Computed values

At the r²SCAN level, the hexagonal Yb-Pt-In compound YbPtIn(20-21) surface (space group No. 189) shows a surface energy of 1.1 J/m2.
At the r2SCAN+rVV10 level, the rhombohedral rubidium bismuth selenide RbBiSe2(10-11) surface (space group No. 166) shows a surface energy of 0.4 J/m2.